AgZn₂AlO₄(1 0 1) surface (I4̄2m) was studied in r2SCAN (remark: may be polar), where its E_surf equals 1.29 J m⁻².
Within Boltzmann equation in r2SCAN, Rb₅AlO₄ (P2₁/c) (temperature: 300) is found to have an isotropic average of the lattice thermal conductivity tensor at 300 K (Boltzmann transport, r2SCAN meta-GGA) of 0.64 W/m·K, a smallest eigenvalue of the κL tensor at 300 K (r2SCAN-BTE) of 0.58 W/m·K, a ratio of maximum to minimum directional lattice thermal conductivity at 300 K from the Boltzmann transport equation with the r2SCAN functional of 1.19, a mode-averaged phonon linewidth normalized by frequency at 300 K with the r2SCAN meta-GGA of 5.5 % and a proportion of the phonon thermal conductivity due to interband tunnelling at 300 K in r2SCAN of 43 %.